First-principles data

With LDA, we obtain for Cd2Mg2ZnTe5 (R3m) an electron band mass of 0.10 m_e. Calculations on AgAuS (Cmcm) (-0.75% biaxial strain in the (001) plane) with PBEsol yield an electron band mass of 0.11 m_e.